crystal  space group  method  remark  result  measured
hexagonal Zr3Ta2SiB8(0001) slab  P-6m2, #187  r²SCAN  -  work function φ 5.07 eV  -
In0.25Ga0.75As0.25Sb0.75/In0.5625Al0.4375As0.5Sb0.5 interface, (001) orientation, at the in-plane lattice constant of InAs  -  HSE06+SOC  -  CBO (In0.5625Al0.4375As0.5Sb0.5 − In0.25Ga0.75As0.25Sb0.75) 0.227 eV; VBO (In0.25Ga0.75As0.25Sb0.75 − In0.5625Al0.4375As0.5Sb0.5) 0.345 eV; computed band gap of In0.25Ga0.75As0.25Sb0.75 0.347 eV; computed band gap of In0.5625Al0.4375As0.5Sb0.5 0.919 eV  -
Cmcm TiSi2(010) on R-3m Tl2O(0001)  -  r2SCAN+rVV10  -  minimum atom–atom distance between film and substrate 2.78 Å; dipole-induced potential shift at the interface -0.258 eV  -
film of Mo (110) on AlN (11-20)  -  r2SCAN+rVV10 with HSE06 band edges  this method failed a lab check: a barrier's change between two metals on one substrate  electron Schottky barrier 2.53 eV; hole Schottky barrier 3.11 eV  -
Ni(001) on Ca-ended CaZrO3(010) (orthorhombic perovskite structure)  -  r2SCAN+rVV10  this method failed a lab check: a work of adhesion's change between two substrates  work of separation W_sep 1.53 J m-2; effective work of adhesion min(W_sep, 2γ_metal) 1.53 J m-2; Young contact angle θY 118 degrees  -
Ge (111) on a V2O5 (001) substrate  -  r2SCAN+rVV10 with HSE06 band edges  -  VBO (Ge − V2O5) 2.57 eV; CBO (Ge − V2O5) 0.403 eV  -
CuBr (110) on a GaAs (110) substrate  -  r2SCAN+rVV10 with HSE06 band edges  -  VBO (CuBr − GaAs) -0.602 eV; CBO (CuBr − GaAs) 0.279 eV  the interface of GaAs with CuBr: valence band offset = 0.85 eV (in size, photoemission), conduction band offset = 0.74 eV (CuBr's edge is the higher, photoemission)
AlN (10-10) on an AlInN2 (100) [wurtzite (11-20)] substrate, coincidence cell 2  -  r2SCAN+rVV10 with HSE06 band edges  -  VBO (AlN − AlInN2) -0.259 eV; CBO (AlN − AlInN2) 2.87 eV  -
Fm-3m Pt(110) on Pnma SrIn2O4(001)  -  r2SCAN+rVV10 with HSE06 band edges  this method failed a lab check: a barrier's change between two metals on one substrate  electron Schottky barrier 0.946 eV; hole Schottky barrier 2.54 eV  -
Y/ZnS (110) metal-semiconductor junction  -  r2SCAN with HSE06 band edges  this method failed a lab check: a barrier's change between two contacts on one III–V crystal; this method failed a lab check: a barrier's change between two nitrides or other such compounds on Si or Ge  electron Schottky barrier 1.10 eV; hole Schottky barrier 2.26 eV  -
antimonene monolayer on a NbSe2 electrode  -  r2SCAN+rVV10  -  Wad (unrelaxed) 0.320 J m-2; interface distance d 3.21 Å; work function Φ of the contact 5.80 eV; change in E_vac after adding the 2D layer -0.926 eV  -
cubic ZnS (111)A on a SnSe2 (0001) substrate  -  r2SCAN+rVV10 with HSE06 band edges  -  VBO (ZnS − SnSe2) 0.629 eV; CBO (ZnS − SnSe2) 2.76 eV  -
film of Cu2O (110) on hexagonal BN (0001)  -  r2SCAN+rVV10  -  work of separation W_sep 0.649 J m-2; minimum atom–atom distance between film and substrate 2.09 Å; dipole-induced potential shift at the interface 1.19 eV  -
Ti (0001) in contact with YF3 (010)  -  r2SCAN+rVV10  this method failed a lab check: a work of adhesion's change between two substrates  work of separation W_sep 0.940 J m-2; effective work of adhesion min(W_sep, 2γ_metal) 0.943 J m-2; Young contact angle θY 127 degrees  -
film of Ni3P (100) on MgO (100), coincidence cell 2  -  r2SCAN+rVV10  -  minimum atom–atom distance between film and substrate 2.06 Å; dipole-induced potential shift at the interface 1.84 eV  -
2D heterostructure PtSeS/PdS2  -  HSE06 with r2SCAN's spin-orbit shift  -  computed band gap of PdS2 2.21 eV; computed band gap of PtSeS 2.11 eV  -
MgO (100) on a cubic SrZrO3 (110) substrate, coincidence cell 2  -  r2SCAN+rVV10 with HSE06 band edges  -  VBO (MgO − SrZrO3) 0.509 eV; CBO (MgO − SrZrO3) 2.35 eV  -
film of CaLa on HfSiO4  -  r2SCAN with HSE06 band edges  a learned potential made the glass; doubtful  hole Schottky barrier 5.13 eV  -
Hf/BeTe (001) metal-semiconductor junction  -  r²SCAN  -  specific interfacial energy 0.303 J m-2  -
film of TiRe (110) on TiN (100), coincidence cell 2  -  r2SCAN+rVV10  -  work of separation W_sep 3.01 J m-2; minimum atom–atom distance between film and substrate 2.05 Å; work function difference (TiRe minus TiN) 2.01 eV  -
CaSO4 (001) on a ZnO (10-10) substrate  -  r2SCAN+rVV10 with HSE06 band edges  -  VBO (CaSO4 − ZnO) -1.73 eV; CBO (CaSO4 − ZnO) 3.97 eV  -
NiAl on CdSe(000-1)  -  r2SCAN with HSE06 band edges  this method failed a lab check: a barrier's change between two contacts on one III–V crystal; this method failed a lab check: a barrier's change between two nitrides or other such compounds on Si or Ge  electron Schottky barrier -0.319 eV; hole Schottky barrier 1.73 eV  -
V (110) in contact with CaF2 (110)  -  r2SCAN+rVV10  this method failed a lab check: a work of adhesion's change between two substrates  work of separation W_sep 0.760 J m-2; effective work of adhesion min(W_sep, 2γ_metal) 0.756 J m-2; Young contact angle θY 138 degrees  -
PtTi on amorphous HfO2  -  r²SCAN  a learned potential made the glass  work function of the metal surface exposed by separating the interface 3.56 eV; W_sep (unrelaxed) 3.46 J m-2  -
Pm-3m CuAu3(111) on Fm-3m CoSi2(111)  -  r2SCAN+rVV10  -  work of separation W_sep 2.61 J m-2; minimum atom–atom distance between film and substrate 2.30 Å; work function difference (CuAu3 minus CoSi2) -0.0984 eV  -
Fm-3m Cu(111) on F-43m ZnS(110), fit 3  -  r2SCAN+rVV10 with HSE06 band edges  this method failed a lab check: a barrier's change between two metals on one substrate  electron Schottky barrier 1.38 eV; hole Schottky barrier 2.02 eV  Cu on ZnS: Schottky barrier for electrons = 1.75 eV (300 K)
film of hexagonal MoTe2 (0001) on AgScO2 (0001)  -  r2SCAN+rVV10  -  work of separation W_sep 0.994 J m-2; minimum atom–atom distance between film and substrate 2.56 Å; dipole-induced potential shift at the interface 0.478 eV  -
Ta(110) on NaTaO3(120) (orthorhombic perovskite structure)  -  r2SCAN+rVV10  -  interface spacing 1.26 Å  -
GaP1−xSbx (x = 0.6875)/Ge1−xSnx (x = 0.125) interface, (110) orientation, at the in-plane lattice constant of In0.35Ga0.65As  -  HSE06+SOC  this method failed a lab check: barrier for electrons  CBO (Ge0.875Sn0.125 − GaP0.3125Sb0.6875) -0.585 eV  -
film of Ti (0001) on tetragonal HfO2 (100), coincidence cell 4  -  r2SCAN+rVV10  this method failed a lab check: work of separation  work of separation W_sep 2.54 J m-2  -
Ag (111) in contact with Sn-terminated Zr2SnC (0001)  -  r2SCAN+rVV10  -  work of separation W_sep 1.95 J m-2; effective work of adhesion min(W_sep, 2γ_metal) 1.95 J m-2; Young contact angle θY 54.7 degrees; interface spacing 2.49 Å  -
Fm-3m CaF2(111) on Cmcm BaPdS2(010)  -  r2SCAN+rVV10 with HSE06 band edges  -  VBO (CaF2 − BaPdS2) -5.23 eV; CBO (CaF2 − BaPdS2) 3.06 eV  -